Compound, Case, Theory, Remark, Hf 4f7/2 CLS relative to the substrate component [eV]
bare amorphous HfO₂ substrate, surface Hf atom (bonded to 5 O; 0.8 Å below the surface's top heavy atom), PBEsol ΔSCF on r2SCAN+rVV10 geometries, "its lab check passed, but had no case like this; one small patch, and a learned potential made the glass; less sure for a transition metal in a compound", -0.41